{"formula": "dimer-reconstructed Si(100)-(2×1) surface with each dimer atom capped by one Cl", "case": "etch step Cl(g) → Cl (on its neighbour Si), with none of the surface's bonds parted (the first reaction of Cl• near the Si-Si back bond of (*O)(*Si)(*SiCl)SiCl; O inserted in one of its back bonds), cell area 1.18 nm²", "xc": "r2SCAN+rVV10", "remark": "not checked against measurements; a structure isn't fully relaxed; its electronic state is in doubt; without the halogen atom's spin-orbit coupling", "reaction energy with the separated reactants as the zero of energy [eV]": -1.52}
{"formula": "the reaction CH3CH2OH* → CH2CH2OH* + H* on Ru(0001) precovered with 9.8 O per nm²", "case": "1.02 nm² cell", "xc": "RPBE//rev-vdW-DF2", "remark": "not checked against measurements", "ΔE_rxn (species adsorbed separately) [eV]": 1.05}